Computed values

r²SCAN+rVV10 gives sphalerite-type GaN with Mg and Ti occupying 16.7% and 16.7% of the cation sublattice, respectively (σ = 0, single SQS configuration, Ga32Mg8Ti8N48) a cell volume normalised by the number of cation sites of 23.37 Å^3. r²SCAN+rVV10 predicts that zinc blende AlN with Ge on 6.25% of the cation sites and compensating vacancies on 2.08% of the cation sites (stress-free, one quasi-random Al44Ge3N48 cell) has a cell volume normalised by the number of cation sites of 20.88 Å^3. r²SCAN+rVV10 gives sphalerite-type Al0.75Sc0.25N with Zn and Si occupying 8.33% and 8.33% of the cation sublattice, respectively (σ = 0, single SQS configuration, Al28Sc12Si4Zn4N48) a cell volume normalised by the number of cation sites of 22.61 Å^3. r²SCAN+rVV10 predicts that polar Pca2₁ ZrO2 containing Sc on 6.25% of cation sites together with compensating O-site vacancies on 1.56% of O sites (biaxially strained (-2%) (001) film, single Zr30Sc2O63 SQS, coherent polarization reversal, O-crossing path through Pbcm (cation planes traversed)) (remark: the band's highest image may be no saddle) has a volume per cation site (TS) of 32.74 Å^3 and a calculated E_gap (at the transition state) of 3.46 eV. r²SCAN+rVV10 gives polar orthorhombic (Pca21) HfO2 with Ce on 3.12% of the cation sites (stress-free, one quasi-random Hf31CeO64 cell, lowest unconstrained path found for polarization reversal in 32 formula units) a volume per cation site (TS) of 33.13 Å^3 and a calculated E_gap (at the transition state) of 2.49 eV. r²SCAN+rVV10 predicts that cubic zinc-blende GaN with 41.7% of the cations substituted by Lu (σ = 0, single SQS configuration, Ga28Lu20N48) has a cell volume normalised by the number of cation sites of 26.63 Å^3. r²SCAN+rVV10 predicts that tetragonal (P42/nmc) HfO2:Be with Be at a cation-site fraction of 3.12% and compensating V_O at an O-site fraction of 1.56% (in-plane lattice fixed to the polar phase's (001) plane at -2% biaxial strain, most stable orientation of this phase, one Hf31BeO63 special quasirandom structure) (remark: the tetragonal cell is distorted, and is tetragonal only on average) has a cell volume normalised by the number of cation sites of 32.25 Å^3 and an average in-plane normal stress, (σ_1 + σ_2)/2, tension positive of -7.7 GPa. r²SCAN+rVV10 gives wurtzite AlN with B on 4.17% of the cation sites and Gd on 4.17% of the cation sites (stress-free, one quasi-random Al44B2Gd2N48 cell) a cell volume normalised by the number of cation sites of 20.90 Å^3, a unit-cell c/a ratio of 1.601 and a ū (cell-averaged internal parameter) of 0.3815. r²SCAN+rVV10 gives layered hexagonal (held flat) AlN with Sc on 8.33% of the cation sites (clamped to the wurtzite phase's (0001) plane at +1% biaxial strain, one quasi-random Al44Sc4N48 cell) a cell volume normalised by the number of cation sites of 19.04 Å^3, a unit-cell c/a ratio of 1.376 and an average in-plane normal stress, (σ_1 + σ_2)/2, tension positive of -26.0 GPa. r²SCAN+rVV10 predicts that wurtzite GaN alloyed with Y at 25% of the cation sites (cell relaxed to zero stress, single Ga36Y12N48 SQS, lowest-energy polarization inversion path found with no imposed uniformity, 48 f.u.) has a volume per cation site (TS) of 26.13 Å^3, a c/a ratio in the transition-state geometry of 1.602 and a calculated E_gap (at the transition state) of 1.87 eV. r²SCAN+rVV10 gives Al-doped antipolar orthorhombic Pbca HfO2 with 6.25% Al on the cation sites and 1.56% charge-compensating O vacancies on the O sites (in-plane lattice fixed to the polar phase's (111) plane at +3% biaxial strain, most stable orientation of this phase, one Hf30Al2O63 special quasirandom structure) a cell volume normalised by the number of cation sites of 33.68 Å^3 and an average in-plane normal stress, (σ_1 + σ_2)/2, tension positive of 10.3 GPa. r²SCAN+rVV10 predicts that tetragonal (P42/nmc) ZrO2 with Y on 12.5% of the cation sites, Si on 6.25% of the cation sites and compensating vacancies on 3.12% of the O sites (stress-free, one quasi-random Zr26Y4Si2O62 cell) has a cell volume normalised by the number of cation sites of 33.81 Å^3. r²SCAN+rVV10 predicts that Te-doped t-Hf0.5Zr0.5O2 (P42/nmc, 3.12% Te on cation sites) (σ = 0, single SQS configuration, Zr16Hf15TeO64) has a cell volume normalised by the number of cation sites of 33.53 Å^3. r²SCAN+rVV10 predicts that polar Pca2₁ orthorhombic HfO2 (ε_xx = ε_yy = +1% referred to the polar phase's (101) plane, this phase's own lowest-energy orientation) has a cell volume normalised by the number of cation sites of 33.49 Å^3 and an average in-plane normal stress, (σ_1 + σ_2)/2, tension positive of 3.9 GPa. r²SCAN+rVV10 gives wurtzite AlN with Sc on 41.7% of the cation sites ((0001) film at -1% biaxial strain, one quasi-random Al28Sc20N48 cell, uniform polarization reversal through the layered hexagonal structure) a volume per cation site (TS) of 21.04 Å^3, a c/a ratio in the transition-state geometry of 1.383 and a calculated E_gap (at the transition state) of 1.54 eV. r²SCAN+rVV10 predicts that Ca/Zr co-substituted AlN in the layered hexagonal phase, kept flat, with cation-site fractions of 8.33% and 8.33%, respectively (σ = 0, single SQS configuration, Al40Ca4Zr4N48) has a cell volume normalised by the number of cation sites of 21.30 Å^3 and a unit-cell c/a ratio of 1.273. r²SCAN+rVV10 gives column-ordered Sc-substituted AlN (25% of cations, whole columns along c) in the layered hexagonal structure with the buckling fixed at zero (relaxed lattice, Al36Sc12N48 simulation cell) a cell volume normalised by the number of cation sites of 21.24 Å^3 and a unit-cell c/a ratio of 1.266. r²SCAN+rVV10 gives polar orthorhombic (Pca21) ZrO2 with Ce on 6.25% of the cation sites (clamped to the polar phase's (111) plane at +2% biaxial strain, in its own lowest orientation, one quasi-random Zr30Ce2O64 cell) a cell volume normalised by the number of cation sites of 35.18 Å^3 and an average in-plane normal stress, (σ_1 + σ_2)/2, tension positive of 6.3 GPa. r²SCAN+rVV10 predicts that antipolar Pbca ZrO2 co-doped with 6.25% Ga on the cation sublattice and 3.12% F on the anion sublattice (σ = 0, single SQS configuration, Zr30Ga2O62F2) has a cell volume normalised by the number of cation sites of 33.43 Å^3. r²SCAN+rVV10 predicts that wurtzite Al0.67Sc0.33N with Ga on 25% of the cation sites (stress-free, one quasi-random Al20Sc16Ga12N48 cell, lowest unconstrained path found for polarization reversal in 48 formula units) has a volume per cation site (TS) of 23.77 Å^3, a c/a ratio in the transition-state geometry of 1.531 and a calculated E_gap (at the transition state) of 3.17 eV. r²SCAN+rVV10 predicts that polar Pca2₁ HfO2 containing Fe on 6.25% of cation sites together with compensating O-site vacancies on 1.56% of O sites (σ = 0, single SQS configuration, Hf30Fe2O63) has a cell volume normalised by the number of cation sites of 33.01 Å^3, a ⟨δ_polar⟩ of the anions from fluorite sites of 0.267 Å and a total magnetic moment of the cell (spin only, ferromagnetic initialization) of 10 μ_B. r²SCAN+rVV10 gives wurtzite Al0.83Sc0.17N with La on 4.17% of the cation sites (stress-free, one quasi-random Al38Sc8La2N48 cell) a cell volume normalised by the number of cation sites of 22.64 Å^3, a unit-cell c/a ratio of 1.578 and a ū (cell-averaged internal parameter) of 0.3863. r²SCAN+rVV10 predicts that polar Pca2₁ ZrO2 containing Mg on 3.12% of cation sites together with compensating O-site vacancies on 1.56% of O sites ((111) film, +2% biaxial strain, Zr31MgO63 SQS cell, homogeneous polarization switching via the tetragonal phase) has a volume per cation site (TS) of 34.43 Å^3 and a calculated E_gap (at the transition state) of 4.33 eV. r²SCAN+rVV10 gives polar orthorhombic (Pca21) ZrO2 with Co on 6.25% of the cation sites and compensating vacancies on 3.12% of the O sites (stress-free, one quasi-random Zr30Co2O62 cell, uniform polarization reversal with oxygen crossing the cation planes, through Pbcm) a volume per cation site (TS) of 33.20 Å^3 and a calculated E_gap (at the transition state) of 1.89 eV. r²SCAN+rVV10 gives tetragonal (P42/nmc) ZrO2 with Ba on 3.12% of the cation sites and compensating vacancies on 1.56% of the O sites (clamped to the polar phase's (111) plane at -3% biaxial strain, in its own lowest orientation, one quasi-random Zr31BaO63 cell) (remark: the tetragonal cell is distorted, and is tetragonal only on average) a cell volume normalised by the number of cation sites of 34.55 Å^3 and an average in-plane normal stress, (σ_1 + σ_2)/2, tension positive of -1.0 GPa. r²SCAN+rVV10 predicts that wurtzite AlN with 12.5% Li and 12.5% Ta on the cation sublattice (σ = 0, single SQS configuration, Al36Li6Ta6N48) has a cell volume normalised by the number of cation sites of 21.62 Å^3, a unit-cell c/a ratio of 1.519 and a ū (cell-averaged internal parameter) of 0.4006. r²SCAN+rVV10 predicts that wurtzite Ga0.75Sc0.25N with Lu on 2.08% of the cation sites (stress-free, one quasi-random Ga35Sc12LuN48 cell, lowest unconstrained path found for polarization reversal in 48 formula units) has a volume per cation site (TS) of 24.57 Å^3, a c/a ratio in the transition-state geometry of 1.578 and a calculated E_gap (at the transition state) of 2.46 eV. r²SCAN+rVV10 predicts that wurtzite AlN alloyed with Ga at 33.3% of the cation sites (σ = 0, single SQS configuration, Al32Ga16N48) has a cell volume normalised by the number of cation sites of 21.37 Å^3, a unit-cell c/a ratio of 1.615 and a ū (cell-averaged internal parameter) of 0.3794. r²SCAN+rVV10 predicts that Pca2_1 HfO2:La with 6.25% La on the cation sublattice and 1.56% compensating plus 3.12% uncompensated V_O on the O sublattice (σ = 0, single SQS configuration, Hf30La2O61) has a cell volume normalised by the number of cation sites of 33.54 Å^3 and a ⟨δ_polar⟩ of the anions from fluorite sites of 0.279 Å. r²SCAN+rVV10 gives polar orthorhombic (Pca21) HfO2 with Sr on 3.12% of the cation sites and compensating vacancies on 1.56% of the O sites ((111) film at -1% biaxial strain, one quasi-random Hf31SrO63 cell, lowest unconstrained path found for polarization reversal in 32 formula units) a volume per cation site (TS) of 33.31 Å^3 and a calculated E_gap (at the transition state) of 4.30 eV. r²SCAN+rVV10 predicts that polar orthorhombic (Pca21) HfO2 with Y on 6.25% of the cation sites, Sc on 6.25% of the cation sites and compensating vacancies on 3.12% of the O sites (stress-free, one quasi-random Hf28Y2Sc2O62 cell, uniform polarization reversal with the polar and spacer layers swapping roles) has a volume per cation site (TS) of 33.35 Å^3 and a calculated E_gap (at the transition state) of 4.62 eV. r²SCAN+rVV10 predicts that polar orthorhombic Hf0.5Zr0.5O2 with Ce substituting for 6.25% of the cations ((111)-oriented film at -2% biaxial strain, single Hf15Zr15Ce2O64 special quasirandom structure, lowest unconstrained polarization-switching path found for 32 formula units) has a volume per cation site (TS) of 33.91 Å^3 and a calculated E_gap (at the transition state) of 2.47 eV.